Within DFT (r2SCAN), BaZnO₂ (Cmcm) (P = 15 GPa) is found to have a change in volume of -10.89 %.

Ru₂Si (I4/mmm) (constrained to the Pt₂Si lattice) was studied in DFT (PBEsol), where its calculated band gap equals 0.00 eV.

Within DFT (r2SCAN), GaB₃As₂PSb (Cm) is found to have a volume of 16.4 Å³ per atom.

NbMo2 (Cmcm) (at 6 GPa) was studied in TM, where its volume equals 15.9 Å³ per atom.